Simulation summary

1. CoNiSi4 in C2/m, (100) facet, 6.2 Å thin film: GGA-PBEsol surface energy σ 1.49 J/m2